{"formula": "W_2 on graphene", "case": "most favorable adsorption geometry found, cluster unreacted with the surface", "xc": "rev-vdW-DF2", "remark": "the same calculation in r2SCAN+rVV10 missed its lab check", "energy gain per atom on clustering of isolated adatoms (positive if clustering is favourable) [eV]": 2.50, "energy required to detach a single atom from the cluster onto the bare surface as an isolated adatom [eV]": 5.01, "formation energy per atom with respect to bulk metal [eV]": 5.53, "mean adsorption energy per atom relative to free atoms (positive = exothermic) [eV]": 3.21}
{"formula": "Zn_4/θ-TaN(0001)-Ta (clean surface, Ta-terminated)", "case": "lowest-energy structure lying parallel to the surface", "xc": "GGA-PBEsol", "minimum Zn–Zn distance within the cluster [angstrom]": 2.82, "min. distance to a surface tantalum atom [angstrom]": 2.54, "overall charge state of the cluster from Bader charge analysis [e]": -0.82, "cluster-projected net spin moment, Hirshfeld scheme [Bohr magnetons]": 0.0, "binding energy of the cluster to the surface, relative to the free cluster in the same frozen geometry (positive if bound) [eV]": 7.78}
{"formula": "formation of Me-amd* and Si* from SiC(CH₃)(NCH₃)₂* on the (111) surface of nickel", "case": "Me-amd: N,N'-dimethylacetamidinate", "xc": "rev-vdW-DF2", "remark": "not checked against measurements", "ΔrE for separately adsorbed species [eV]": -1.57}
{"formula": "amorphous In-Zn-O with In:Zn = 1:5", "case": "H on metal at an O vacancy holding one H (charge -1; with two electrons trapped on metals)", "xc": "HSE06 on r2SCAN geometries", "remark": "such values missed their lab check, which had only other elements; a learned potential made the glass; most sites may ionize in a larger cell; some sites include a lasting rearrangement of the glass; most sites are probably less stable than at charge +1", "site-averaged ²H NMR quadrupolar coupling magnitude C_Q (19 sites) [MHz]": 0.057, "²H quadrupole coupling e²qQ/h (C_Q), smallest magnitude among 19 sites [MHz]": 0.032, "²H nuclear quadrupole coupling constant C_Q (absolute value, maximum over 19 sites) [MHz]": 0.091, "1σ dispersion in the magnitude of C_Q (e²qQ/h) for ²H over 19 sites [MHz]": 0.018, "²H quadrupole coupling constant magnitude C_Q averaged over the 7 sites where the ²H bonds to 2 Zn [MHz]": 0.070, "²H quadrupole coupling constant magnitude C_Q averaged over the 7 sites where the ²H bonds to 3 Zn [MHz]": 0.051}